Computed values

Compound, Symmetry, System, Method, Calculated band gap [eV]
LaSbS, No. 59, fixed LaAsS cell, HSE, 0.00
ZnBeSe2, No. 6, -, HSE, 3.49